Within r²SCAN with HSE06 band edges, InP (100) covered by AuAl2 (remark: this method failed a lab check: a barrier's change between two contacts on one III–V crystal; this method failed a lab check: a barrier's change between two nitrides or other such compounds on Si or Ge) is found to have a Schottky barrier to the conduction band of 0.401 eV and a Schottky barrier to the valence band of 0.936 eV.